Calculated properties

| compound | case | theory | remark | Wiberg bond index of the Ge–H bond to the leaving group | net atomic charge of the germanium centre from intrinsic atomic orbitals [e] | leaving H atom charge (IAO) [e] | Wiberg bond order (WBO) of the forming germanium–oxygen bond |
|---|---|---|---|---|---|---|---|
| the transition state in the aqueous oxidation of the Ge-H bond of GeH(SiH3)2-H (a cluster model of SiGe) by H2O2 with NH3 | 3 further explicit waters, etchant at 1 mol/L, its parts already together, one-step oxidation; at this point: Ge-O forms, H-O forms, Ge-H breaks, O-O breaks and H transfer | ωB97M-V/SMD//B3LYP-D4 | probably too high, as this functional overestimates saddles with a long O-O bond | 0.65 | 0.07 | 0.07 | 0.17 |